DFT results

We ran DFT-HSE06 on a (100) slab of ordered Si0.5Ge0.25Sn0.25 [Ama2] (12.1 Å film, hydrogen-capped) and found that its E_vac − E_CBM is 3.46 eV.
We ran DFT-HSE06 on a (100) slab of IrBiSe [P21/c] (12.7 Å film) (remark: doubtful: this k-mesh is coarse for a metal) and found that its E_vac − E_CBM is 4.29 eV.
When a (11-20) slab of NiGeO3 [R-3] (7.4 Å film) is calculated with DFT-HSE06, the E_vac − E_CBM is 4.46 eV.
We ran DFT-r2SCAN on the (100) surface of In3Ga2P5 [I-4m2] (8.0 Å film) and found that its E_vac − E_CBM is 3.93 eV.
When a film, in (11-20) orientation, of ordered InP0.75Sb0.25 (about 11 Å thick ({110} on the underlying cubic axes), with Bi for the outermost Sb) is calculated with DFT-r2SCAN, the E_vac − E_CBM is 3.84 eV.
We ran DFT (LDA) on an ultrathin sheet of germanium diarsenide [Pbam] (1 layer) and found that its E_vac − E_CBM is 4.07 eV.
When a (110) slab of germanium ditelluride [I-42d] (8.3 Å film) is calculated with HSE12, the E_vac − E_CBM is 3.99 eV.
We ran rVV10 on a sheet of Mg2Ga2S5 [P-3m1] (1 layer) and found that its E_vac − E_CBM is 4.48 eV.
We ran DFT-r2SCAN on a (010) slab of aluminum(III) oxide [P21/c] (6.0 Å film) and found that its E_vac − E_CBM is 3.34 eV. Measurements on Al2O3 (amorphous) find an electron affinity of 3 eV.
When a (010) slab of SrAgBi [Pnma] (9.9 Å film) is calculated with DFT-r2SCAN, the E_vac − E_CBM is 3.42 eV.
We ran DFT-HSE06 on a (100) slab of gadolinium orthoaluminate perovskite [Pnma] (8.0 Å film) and found that its E_vac − E_CBM is 2.41 eV.
We ran SCAN on a (10-10) slab of NaIrS2 [P-3m1] (9.4 Å film) and found that its E_vac − E_CBM is 4.40 eV.